Computed values

* BST50 (R3m), under biaxial strain of -3% in the (0001) plane, other dimensions fixed: PBE ΔE vs. the undeformed cell 26.27 meV atom⁻¹, average in-plane normal stress (+ tensile, − compressive) -11.65 GPa
* zirconium titanate (I-4m2), +2.4% uniaxial deformation along [110]: PET-OMAD-S (machine-learned potential) ΔE vs. the undeformed cell 2.944 meV atom⁻¹, longitudinal stress in uniaxial tension (+) or compression (−) 3.127 GPa
* S<sub>6</sub>Sn<sub>2</sub>Ti, 2D form, +1.5% in-plane biaxial strain: PET-OMAD-S (machine-learned potential) ΔE vs. the undeformed cell 4.200 meV atom⁻¹, average in-plane stress (tensile positive) 1.177 N/m
* KLi6BiO6 (R-3m), +1.5% uniaxial strain along [1-100], other dimensions held: PET-OMAD-S+D3(BJ) (machine-learned potential) ΔE vs. the undeformed cell 1.047 meV atom⁻¹, longitudinal stress in uniaxial tension (+) or compression (−) 2.159 GPa
* NbO<sub>6</sub>SbTi (P-1), (001) in-plane biaxial strain of -0.5%: PET-MAD-S 1.6 (machine-learned potential) ΔE vs. the undeformed cell 0.435 meV atom⁻¹, average in-plane normal stress (+ tensile, − compressive) -1.107 GPa
* tetragonal silver gallium sulfide, under biaxial strain of +2% in the (001) plane, other dimensions fixed: LDA (remark: doubtful) ΔE vs. the undeformed cell 8.147 meV atom⁻¹
* beta-lead dioxide, -3% uniaxial deformation along [001]: r²SCAN ΔE vs. the undeformed cell 7.360 meV atom⁻¹, longitudinal stress in uniaxial tension (+) or compression (−) -5.665 GPa
* GeIn<sub>2</sub>O<sub>7</sub>Si (Cm), under biaxial strain of +3.6% in the (001) plane, other dimensions fixed: PBEsol ΔE vs. the undeformed cell 27.42 meV atom⁻¹, average in-plane normal stress (+ tensile, − compressive) 9.707 GPa
* HfZrO4 (P-4m2), +3% uniaxial strain along [001], other dimensions held: PET-OMAD-S (machine-learned potential) ΔE vs. the undeformed cell 8.423 meV atom⁻¹, longitudinal stress in uniaxial tension (+) or compression (−) 7.719 GPa
* AlB3N4 (Pm), +5.4% shear strain between [100] and [010]: PET-MAD-S 1.6 (machine-learned potential) ΔE vs. the undeformed cell 15.82 meV atom⁻¹, τ<sub>shear</sub> 12.13 GPa
* GeSeSnTe (Pmc2<sub>1</sub>), under biaxial strain of +2% in the (100) plane, other dimensions fixed: LDA ΔE vs. the undeformed cell 4.186 meV atom⁻¹, average in-plane normal stress (+ tensile, − compressive) 1.185 GPa
* AlB2-type lutetium disilicide, (0001) in-plane biaxial strain of +1.5%: MACE-MPA-0 (machine-learned potential) ΔE vs. the undeformed cell 4.449 meV atom⁻¹, average in-plane normal stress (+ tensile, − compressive) 2.573 GPa